Calculated properties

the study of a defect in DD-RSH-CAM (with r2SCAN's lattice and size correction) gives O_i in ordered ZnSe0.25S0.75 in R3m a DD-RSH-CAM acceptor transition level of the defect relative to the valence band maximum of 2.26 eV and a DD-RSH-CAM depth of the defect's deepest level from the nearer band edge of 1.10 eV.

r2SCAN meta-GGA predicts that BaPt2Al in P63/mmc has a mass density of 9.74 g/cm3, a decomposition energy ΔE_d (compound minus competing phases) of 50 meV/atom, a cohesive energy per atom of 5.20 eV/atom and an electronic density of states at the Fermi level N(E_F) of 0.40 per eV per atom.

r2SCAN+rVV10 gives Ge1 Ir1 Se1 in P21 a mass density of 10.65 g/cm3, a decomposition energy ΔE_d (compound minus competing phases) of 41 meV/atom and a cohesive energy per atom of 5.25 eV/atom.

HSE06 hybrid DFT predicts that K2 Se5 Sn2 in C2/c has a calculated E_g (direct) of 1.83 eV and a bandgap calculated with spin–orbit coupling (SOC) of 1.63 eV.

r2SCAN+D4 gives zirconium pentatelluride in Cmcm a modulus of elasticity in shear of 11 GPa and an E-modulus of 29 GPa. Experiment gives it a Young's modulus of 110 GPa (orthorhombic, single crystal, 298 K, approximate value, flexural mode, vibrating reed).

r2SCAN meta-GGA gives Mo3 Ru1 in Pm-3n a mean atomic volume of 15.2 Å^3/atom.

r2SCAN meta-GGA gives Gd7YNb8O32 in C2 a mass density of 6.69 g/cm3, a decomposition energy ΔE_d (compound minus competing phases) of 0 meV/atom and a cohesive energy per atom of 7.06 eV/atom.

r2SCAN meta-GGA gives Er1 N2 W1 in Pnma a mass density of 13.47 g/cm3, a decomposition energy ΔE_d (compound minus competing phases) of -40 meV/atom and an electronic density of states at the Fermi level N(E_F) of 0.05 per eV per atom.

r2SCAN meta-GGA predicts that CaAcZn2 in Fm-3m has an E_f of -0.29 eV/atom.

r2SCAN meta-GGA predicts that Au1 Cd1 Sm1 in P-62m has a mass density of 10.88 g/cm3, a decomposition energy ΔE_d (compound minus competing phases) of -42 meV/atom and an electronic density of states at the Fermi level N(E_F) of 0.74 per eV per atom.

r2SCAN meta-GGA gives a (11-21) slab of Al2 B6 Sc1 in P6/mmm a surface formation energy of 1.86 J m-2.

r2SCAN meta-GGA predicts that the (10-1) surface of Ba17HgCr12S36 in P1 has a surface formation energy of 0.63 J m-2.